Simulation summary

According to vdW-DF-cx, LaYSc₂O₆ in Cm, no. 8 (biaxial ε_∥ = +1%, (001) plane) has an electron band mass of 1.40 m0.